amorphous Ga2O3, Ga atom (bonded to 5 O; 3.33 Å from the defect) at an O vacancy (charge 0; the missing O was bonded to 3 Ga; nearest metals Ga at 1.4 Å, Ga at 1.7 Å, Ga at 2.5 Å, Ga at 3.3 Å and Ga at 3.4 Å)
functional: r2SCAN
remark: such values missed their lab check; a learned potential made the glass
⁷¹Ga quadrupole coupling constant (C_Q): 18.3 MHz
EFG tensor asymmetry: 0.73

amorphous mixed oxide of indium, gallium and zinc in the atomic proportions 2:3:1, Ga atom (bonded to 5 O at 1.86 to 2.02 Å), defect-free, quenched sample 4
functional: r2SCAN with semicore states
remark: such values missed their lab check; a learned potential made the glass
⁷¹Ga quadrupole coupling constant (C_Q): 9.3 MHz

amorphous In-Ga oxide (In:Ga = 1:5), Ga atom (bonded to 4 O; 3.88 Å from the defect) at an O vacancy (charge +2; the missing O was bonded to 3 Ga; nearest metals Ga at 2.1 Å, Ga at 2.3 Å, Ga at 2.7 Å, Ga at 2.7 Å and Ga at 3.8 Å)
functional: LAK on r2SCAN geometries
remark: such values missed their lab check; a learned potential made the glass
⁷¹Ga quadrupole coupling constant (C_Q): 17.8 MHz

amorphous In-Ga-Zn oxide (In:Ga:Zn = 3:2:1), Ga atom (with a share of the trapped electrons; neighbours O at 1.85, 1.88 and 1.98 Å; nearest metal In at 2.88 Å; 1.82 Å from the defect) at an O vacancy (charge 0; the missing O was bonded to 1 In and 2 Ga; nearest metals In at 1.7 Å, Ga at 1.8 Å, Ga at 2.6 Å, Ga at 3.1 Å and In at 3.8 Å)
functional: r2SCAN
remark: such values missed their lab check; a learned potential made the glass
⁷¹Ga quadrupole coupling constant (C_Q): 23.8 MHz
EFG tensor asymmetry: 0.75

amorphous Ga-Zn oxide (Ga:Zn = 2:1), Ga atom (bonded to 5 O; 2.96 Å from the defect) at interstitial H (charge +1; as a hydroxyl; nearest metals Zn at 2.3 Å, Ga at 2.4 Å, Zn at 2.8 Å, Ga at 3.0 Å and Ga at 3.1 Å)
functional: LAK on r2SCAN geometries
remark: such values missed their lab check; a learned potential made the glass
⁷¹Ga quadrupole coupling constant (C_Q): -11.3 MHz

non-crystalline Ga-Zn oxide of metal composition Ga:Zn = 5:1, Ga atom (bonded to 4 O; 2.90 Å from the defect) at an O vacancy holding two H (charge 0; as two H on metals; the missing O was bonded to 2 Ga and 1 Zn; nearest metals Ga at 1.7 Å, Ga at 1.9 Å, Zn at 2.0 Å, Ga at 3.0 Å and Ga at 3.2 Å)
functional: HSE06 on r2SCAN geometries
remark: such values missed their lab check; a learned potential made the glass
⁷¹Ga quadrupole coupling constant (C_Q): -22.6 MHz

amorphous mixed oxide of indium, gallium and zinc in the atomic proportions 1:2:1, Ga atom (bonded to 4 O; 2.94 Å from the defect) at an O vacancy holding two H (charge +2; as one H on metal and a hydroxyl; the missing O was bonded to 2 Ga and 1 Zn; nearest metals Ga at 1.7 Å, Zn at 2.1 Å, Ga at 2.9 Å, Ga at 3.1 Å and Zn at 3.3 Å)
functional: r2SCAN
remark: such values missed their lab check; a learned potential made the glass; includes a lasting rearrangement of the glass
⁷¹Ga quadrupole coupling constant (C_Q): -16.5 MHz
EFG tensor asymmetry: 0.57

non-crystalline In-Ga oxide of metal composition In:Ga = 1:1, Ga atom (bonded to 5 O; 2.90 Å from the defect) at interstitial H (charge -1; as H on metal; nearest metals Ga at 1.5 Å, Ga at 1.7 Å, Ga at 2.9 Å, In at 3.0 Å and In at 3.3 Å)
functional: HSE06 on r2SCAN geometries
remark: such values missed their lab check; a learned potential made the glass; usually not the lowest form at this charge
⁷¹Ga quadrupole coupling constant (C_Q): -12.1 MHz

amorphous mixed oxide of indium, gallium and zinc in the atomic proportions 1:4:1, Ga atom (with a share of the trapped electrons; neighbours O at 1.83, 1.88 and 1.94 Å; nearest metal Zn at 2.40 Å; 1.74 Å from the defect) at an O vacancy (charge 0; the missing O was bonded to 1 Ga and 2 Zn; nearest metals Zn at 1.5 Å, Ga at 1.7 Å, Zn at 1.9 Å, Ga at 3.2 Å and In at 3.6 Å)
functional: r2SCAN
remark: such values missed their lab check; a learned potential made the glass; includes a lasting rearrangement of the glass
⁷¹Ga quadrupole coupling constant (C_Q): -19.8 MHz
EFG tensor asymmetry: 0.86

non-crystalline In-Ga oxide of metal composition In:Ga = 1:2, Ga atom (bonded to 4 O; 3.83 Å from the defect) at an O vacancy (charge +2; the missing O was bonded to 3 Ga; nearest metals Ga at 2.0 Å, Ga at 2.1 Å, Ga at 2.2 Å, In at 3.2 Å and Ga at 3.7 Å)
functional: HSE06 on r2SCAN geometries
remark: such values missed their lab check; a learned potential made the glass; includes a lasting rearrangement of the glass
⁷¹Ga quadrupole coupling constant (C_Q): -16.0 MHz

non-crystalline Ga-Zn oxide of metal composition Ga:Zn = 1:1, Ga atom (bonded to 4 O at 1.82 to 1.88 Å) (the higher in coupling of 2 such), defect-free, quenched sample 7
functional: LAK on r2SCAN geometries
remark: such values missed their lab check; a learned potential made the glass
⁷¹Ga quadrupole coupling constant (C_Q): 24.6 MHz

non-crystalline Ga-Zn oxide of metal composition Ga:Zn = 1:2, Ga atom (bonded to 4 O; 3.79 Å from the defect) at an O vacancy (charge 0; the missing O was bonded to 3 Ga; nearest metals Ga at 1.4 Å, Ga at 1.7 Å, Ga at 2.4 Å, Zn at 3.4 Å and Zn at 3.7 Å)
functional: LAK on r2SCAN geometries
remark: such values missed their lab check; a learned potential made the glass; includes a lasting rearrangement of the glass
⁷¹Ga quadrupole coupling constant (C_Q): 25.0 MHz

amorphous mixed oxide of indium, gallium and zinc in the atomic proportions 1:1:2, Ga atom (bonded to 4 O at 1.82 to 1.88 Å), defect-free, quenched sample 7
functional: r2SCAN with semicore states
remark: such values missed their lab check; a learned potential made the glass
⁷¹Ga quadrupole coupling constant (C_Q): 19.4 MHz